Computed values

| Formula | Symmetry | Case | measured | Theory | Remark | Result |
|---|---|---|---|---|---|---|
| AuMnY2C | P4/mmm, tetragonal | N_{C}, 1 of 6 replaced | - | DFT (PBEsol) | - | density of states within about 0.4 eV of the Fermi level 0.713 states/eV per atom; net spin moment of the cell 0.000 μB; largest spin moment on one atom 2.227 μB |
| AlTiZr2 | Fm-3m, cubic | (110) surface, 4.8 Å thick | - | r2SCAN meta-GGA | - | mean distance to the nearest neighbour 2.797 Å; distance between the film's outermost nuclei 2.779 Å; shortest distance between two atoms 2.768 Å |
| CaMgSbI | - | Bi substituting for Ca in a sheet, 1 in 8 | - | PBEsol+D3(BJ) | doubtful: the moment doesn't fit the electron count, so bands are partly filled on this k-mesh | net spin moment of the cell 0.555 μB; largest spin moment on one atom 0.184 μB |
| Zr3Sb4 | I4/mmm, tetragonal | Sc_{Zr} (14-fold site), 1 of 15 replaced | - | PET-OMat-S (machine-learned potential) | - | substitution energy -0.07 eV |
| NbTa4Ti2 | P-1, triclinic | (010) surface, 18.3 Å thick | - | DFT (PBEsol) | - | work function 4.12 eV |
| cinnabar-type HgSe | - | - | HgSe (F-43m): band gap = 0.0 eV (zero-gap material) | r2SCAN meta-GGA | - | calculated widest gap near the Fermi level 1.354 eV; calculated gap between filled and empty levels 1.354 eV |
| PdNa2Se2 | Cmc21, orthorhombic | Cl_{Se} (site 2 of 2), Cl doping level: 8.33% | - | optB88-vdW | - | calculated widest gap near the Fermi level 0.461 eV; calculated gap between filled and empty levels 0.000 eV |
| Ge2ZrF8 | C2/m | - | - | r2SCAN0 | - | calculated band gap 6.70 eV |
| InSc2Y3N6 | P-3m1, trigonal | N_{i}^0, vs. pure elements, 36 atoms/cell | - | SOGGA | doubtful: it includes the strain energy of another functional's geometry | defect formation energy 1.96 eV |
| Fe6MgGe4 | R-3m, rhombohedral | (0001) surface, 6.5 Å thick | - | DFT (PBEsol) | - | work function 4.84 eV |
| Zr2I5Cl | Amm2, orthorhombic | - | - | HSE06+D3(BJ) | - | calculated gap between filled and empty levels 0.773 eV |
| Ni4Ir | I4/m, tetragonal | (101) surface, 9.0 Å thick | - | PET-OMat-S (machine-learned potential) | - | surface energy 2.42 J/m² |